Computed values

Formula, Space group, Case, Theory, Remark, Valence band maximum below the vacuum level [eV]
TiCaF6, "Fm-3m, no. 225", "(0 0 1) face, 16.5 Å film", SOGGA, -, 9.24
ZrCu2Na2S4, "C2/m, no. 12", "(0 0 1) face, 13.0 Å film", HSE12s, -, 3.36
BiPtSe, "P213, no. 198", "(0 0 1) face, 6.4 Å film", HSE06, doubtful: this k-mesh is coarse for a metal, 4.85
EuCl2, Pnma, "(010) surface, 6.6 Å film", HSE03, -, 5.62
hexagonal La2O3, "P-3m1, no. 164", "(10-11) face, 8.9 Å film", HISS+SOC, -, 3.30
Sn3O4, P21/c, "sheet, 1 layer", BEEF-vdW, -, 5.52
TaKO3, "R-3, no. 148", "(11-20) face, 5.4 Å film", rev-vdW-DF2, -, 6.02
α-ZrNCl, -, "two-dimensional (2D) nanosheet, 3 layers", TM, -, 6.51
VGe2O6, "C2/c, no. 15", "(0 0 1) face, 7.8 Å film", PBEsol, -, 6.92
ZnCdMgSe3, "P63mc, no. 186", "(10-10) face, 3.6 Å film", LDA, -, 5.97
Al2Se5, C2/m, "sheet, 2 layers", LDA, -, 5.49
SnGeSb4Te8, -, sheet, PBEsol, -, 4.69